First-principles data

When (tert-butylimido)tris(dimethylamido)tantalum adsorbed on a full inhibitor layer of (dimethylamino)trimethylsilane (bound by SiMe3(NMe2) + H* → SiC3H9* + C2H7N; 2.8 per nm²) on amorphous SiO2 surface with an OH density of 4.1 nm⁻² (1.45 nm² surface unit cell) is calculated with r²SCAN+rVV10 (remark: not checked against measurements; one patch of a glass that a learned potential made; the slab has a lower form), the molecular adsorption energy (negative if bound) is -0.67 eV.
When the reaction Ir(MeCp)(chd) → Ir(chd)* + MeCp* (Ir(MeCp)(chd) = (1,3-cyclohexadiene)(methylcyclopentadienyl)iridium) at a full inhibitor layer of aniline (bound by aniline → C6H6N* + ½ H2; 5.4 per nm²), less one molecule per cell, on pristine Cu(111) (1.48 nm² surface unit cell) is calculated with optB88-vdW//r²SCAN+rVV10 (remark: not checked against measurements; a surface atom is drawn up, over an unknown barrier; from a constrained structure, not a true saddle; the inhibitors move aside, over an unknown barrier), the transition-state energy referenced to the reactants at infinite separation is 2.21 eV, the reaction barrier from the adsorbed state is 3.00 eV and the TS energy on the inhibited surface relative to that on the uninhibited surface, each at its best site is 2.16 eV.
When Co(CO)3(NO) adsorbed on bare TiN(100) (1.16 nm² cell) is calculated with r²SCAN+rVV10 (remark: its electronic state is in doubt; the adsorbed molecule has a nearly broken bond), the Δμz of the cell on adsorption, with z along the outward normal and positive meaning positive end outward is -1.14 e Å, the work function change upon adsorption is 1.73 eV, the vibrational zero-point term in the adsorption energy is -0.01 eV and the adsorption entropy from harmonic vibrational frequencies at 250 °C and 1 bar is -232 J/(mol K).
When the reaction C7H5O2* + H* → PhCOOH at a full inhibitor layer of benzoic acid (bound by PhCOOH + OH* → C7H5O2* + H2O; 5.0 per nm²) on amorphous HfO2 surface with an OH density of 6.7 nm⁻² (1.19 nm² surface unit cell) is calculated with r²SCAN+rVV10 (remark: this method missed its lab check on layers' densities and losses; one patch of a glass that a learned potential made), the activation energy is 0.89 eV, the reaction energy before product desorption is 0.66 eV, the reaction energy to the separated products is 1.83 eV and the energy required to desorb the gaseous product is 1.17 eV.
We ran RPBE//r²SCAN+rVV10 on the reaction CH3S* + H2 → MeSH + H* at a full inhibitor layer of methanethiol (bound by MeSH → CH3S* + ½ H2; 8.1 per nm²) on pristine W(110) (1.48 nm² surface unit cell) (remark: r2SCAN+rVV10 missed its lab check on layers' densities and losses) and found that its reaction energy to the adsorbed products, relative to the separated reactants is 0.97 eV, its reaction energy from the separated reactants to the separated products is -0.41 eV and its energy required to desorb the gaseous product is -1.38 eV.
When the reaction N-H* + CCTBA → N-Co2(CO)6(C6H10·H)* (with further changes of bonds; CCTBA = dicobalt hexacarbonyl tert-butylacetylene) on amorphous Si3N4 with surface densities of 4.3 NH2 and 4.3 NH per nm² (at a gas pressure of 10 Pa, in a 1.16 nm² simulation cell) is calculated with transition-state theory on HSE06-D3(BJ)//r²SCAN+rVV10 (remark: r2SCAN+rVV10 missed its lab check on sticking probabilities; a higher saddle may lie on the way; a lower path may exist; a lower, reacted state exists; its edge-sharing tetrahedra may be unusually reactive; one patch of a glass that a learned potential made; other bonds change too; the product can fall back, so it assumes a further step that takes 1 s; the slab has a lower form; with estimated vibrations), the log10 of the site-normalised net rate (s⁻¹) at 150 °C, parallel reactions not considered is -14.3, the log10 of the site-normalised net rate (s⁻¹) at 250 °C, parallel reactions not considered is -11.6, the log10 of the site-normalised net rate (s⁻¹) at 350 °C, parallel reactions not considered is -10.2 and the log10 of the site-normalised net rate (s⁻¹) at 450 °C, parallel reactions not considered is -10.5.
We ran transition-state theory on rev-vdW-DF2//r²SCAN+rVV10 on bis(ethylcyclopentadienyl)ruthenium adsorbed on a full inhibitor layer of pinacolborane (bound by HBpin → BC6H12O2* + ½ H2; 2.5 per nm²) on bare Ru(0001) (1.57 nm² cell, gas at 10 Pa) (remark: not checked against measurements; with estimated vibrations) and found that its log10 θeq of the intact molecule at 250 °C, neglecting reactions is -9.9.